At the DFT (r2SCAN) level, Nb3 Ni4 Si6 Ti3 in Cm (nonmagnetic calculation) shows a formation energy from the elements of -0.79 eV/atom.

At the HSE06 with charged-cell correction level, MoS2:Nb ([Nb] = 10^18.3 cm⁻³, growth temperature 480 °C, anion share 0) shows an acceptor energy level of 0.167 eV.

At the r²SCAN+rVV10 level, CdBr2 (cadmium(II) bromide) in I-42d shows a D_calc of 4.63 g/cm3, an energy relative to competing phases of 90 meV per atom and a cohesive energy per atom of 2.39 eV/atom. In experiments on CdBr2 (R-3m), the density is 5.2 g/cm³ (298 K) and the cohesive energy is 2.261 eV per atom (298 K).

At the DFT (PBE) level, the (11-20) face of Ba1 Rh1 in P63/mmc shows a WF of 2.42 eV.

According to DFT (r2SCAN), In2 Pt3 in R-3m has a magnetization M of 0.00 μB/atom.

At the DFT (r2SCAN) level, the (111) face of In1 Ni4 Zr1 in F-43m shows an E_surf of 1.83 J/m^2.

According to PET-MAD, by classical dynamics, Ba1 Bi1 Cs1 F6 in Cmcm (element: F, temperature: 800, vacancies: 0) has a log10 D*(F) at 800 K (value or upper limit, perfect crystal, universal-potential MD) of -5.16 cm²/s, a log10 of the F-ion conductivity (or its upper bound) at 800 K in the defect-free crystal from MD with a universal machine-learning potential of -0.38 S/cm and an Arrhenius activation energy of F diffusivity in the defect-free lattice from MD with a universal interatomic potential of 0.33 eV.

According to DFT (r2SCAN), Ni4 P2 Zr1 in P42/mnm has a formation energy from the elements of -0.85 eV/atom.